DFT (PBEsol) gives SrPb₂SnO in P4/mmm (remark: doubtful: the cell and its end members may not have kept one structure) an energy of mixing from Sr3SnO and Pb3SnO in the Pm-3m structure of -85.63 meV/atom.